formula & space group & system & method & computed E_opt (lowest bright exciton, QP gap from G0W0) [eV] \\
\hline
K₂Ti₃O₇ & Aem2 & gap: G0W0 & the Bethe-Salpeter equation (on r2SCAN's bands, from G0W0's gap) & 4.67 \\